First-principles data

- Ba2CaPd4Sb3 (P-4m2, No. 115): r2SCAN+rVV10 formation energy per atom -0.92 eV/atom
- LaPrGeCl2 (P3m1, No. 156): r2SCAN+rVV10 formation energy per atom -1.98 eV/atom
- Li2LaYSe4 (P2/m, No. 10): r²SCAN formation energy per atom -1.96 eV/atom
- Zn2Ga3Al7 (P2/m, No. 10): r²SCAN formation energy per atom 0.11 eV/atom
- CaMgSnF6 (P312, No. 149): r²SCAN formation energy per atom -3.38 eV/atom
- Rb2AgU3S8 (Cm, No. 8): r2SCAN+rVV10 formation energy per atom -1.51 eV/atom
- Tl2Y2HfSe6 (C2/m, No. 12): r2SCAN+rVV10 formation energy per atom -1.57 eV/atom
- CoRh2TeO8 (Cmmm, No. 65): r2SCAN+U formation energy per atom -1.10 eV/atom
- K2LiAsI6 (R-3, No. 148): r2SCAN+rVV10 formation energy per atom -0.99 eV/atom
- WMo3 (Cm, No. 8): r²SCAN formation energy per atom 0.00 eV/atom
- Sn2TeSe2 (R-3m, No. 166): r2SCAN+rVV10 formation energy per atom -0.33 eV/atom
- Mg8NiIn2 (Immm, No. 71): r²SCAN formation energy per atom -0.09 eV/atom
- Lu6Ni2Ga (Immm, No. 71): r²SCAN formation energy per atom -0.40 eV/atom
- CaSc2MgZn4 (R-3m, No. 166): r²SCAN formation energy per atom -0.25 eV/atom
- PuNi4Au (F-43m): r²SCAN formation energy per atom -0.27 eV/atom
- ZnMnCl4 (P2/m, No. 10): r2SCAN+U+rVV10 formation energy per atom -1.48 eV/atom